According to r2SCAN, for the best-conducting or the mean polarisation, ZrTaN2 (P63/mmc) has an energy of the lowest plasmon for the best-conducting or the mean polarisation of 16.48 eV.
At the r2SCAN, for the best-conducting or the mean polarisation level, tetragonal AuNbZr₂ (P4₂/mmc) (wavelength: 633, thickness: 10) shows an energy of the lowest plasmon for the best-conducting or the mean polarisation of 14.75 eV.
According to r2SCAN, for the best-conducting or the mean polarisation, orthorhombic PtSrLi (Pnma) (remark: above a zero of ε1 at 1.55 eV that is too damped to count) has an energy of the lowest plasmon for the best-conducting or the mean polarisation of 8.17 eV.
According to r2SCAN, for the best-conducting or the mean polarisation, tetragonal Pt₂SrGe₂ (I4/mmm) (wavelength: 633, thickness: 10) (remark: above a zero of ε1 at 1.93 eV that is too damped to count) has an energy of the lowest plasmon for the best-conducting or the mean polarisation of 14.32 eV.
At the PBEsol, for the best-conducting or the mean polarisation level, tetragonal Ru₆Mo₄Sc₅ (I4/mmm) (wavelength: 633, thickness: 10) (remark: above a zero of ε1 at 1.51 eV that is too damped to count) shows an energy of the lowest plasmon for the best-conducting or the mean polarisation of 10.96 eV.
According to r2SCAN+rVV10, for the best-conducting or the mean polarisation, cubic PdAsSe (P2₁3) (remark: above a zero of ε1 at 1.11 eV that is too damped to count) has an energy of the lowest plasmon for the best-conducting or the mean polarisation of 20.02 eV.
According to r2SCAN, for the best-conducting or the mean polarisation, tetragonal Tl₃Sr (I4/mmm) has an energy of the lowest plasmon for the best-conducting or the mean polarisation of 9.95 eV.
At the r2SCAN+rVV10, for the best-conducting or the mean polarisation level, CaSb2 (P21/m) shows an energy of the lowest plasmon for the best-conducting or the mean polarisation of 14.44 eV.
At the PBEsol, for the best-conducting or the mean polarisation level, cubic In₃Pd₄Mg (Im3̄m) (wavelength: 633, thickness: 10) (remark: above a zero of ε1 at 2.23 eV that is too damped to count) shows an energy of the lowest plasmon for the best-conducting or the mean polarisation of 12.22 eV.
According to r2SCAN+rVV10, for the best-conducting or the mean polarisation, trigonal thorium dichloride (P3̄m1) has an energy of the lowest plasmon for the best-conducting or the mean polarisation of 2.53 eV.
According to r2SCAN, for the best-conducting or the mean polarisation, Zr4ON4 (I4/m) has an energy of the lowest plasmon for the best-conducting or the mean polarisation of 2.40 eV.
According to r2SCAN, for the best-conducting or the mean polarisation, monoclinic Zr₅Na₂Se₈ (C2/m) has an energy of the lowest plasmon for the best-conducting or the mean polarisation of 1.98 eV.
According to PBEsol, for the best-conducting or the mean polarisation, BaRh2B2 (I4/mmm) (wavelength: 633, thickness: 10) (remark: above a zero of ε1 at 1.15 eV that is too damped to count) has an energy of the lowest plasmon for the best-conducting or the mean polarisation of 11.72 eV.
According to r2SCAN, for the best-conducting or the mean polarisation, trigonal In₂CdBa₃ (P3̄m1) has an energy of the lowest plasmon for the best-conducting or the mean polarisation of 8.80 eV.
At the r2SCAN+rVV10, for the best-conducting or the mean polarisation level, Cs2AgBr4 (I4/mmm) shows an energy of the lowest plasmon for the best-conducting or the mean polarisation of 1.28 eV.
According to PBEsol, for the best-conducting or the mean polarisation, monoclinic WTiO₄ (C2/m) (wavelength: 633, thickness: 200) has an energy of the lowest plasmon for the best-conducting or the mean polarisation of 10.14 eV.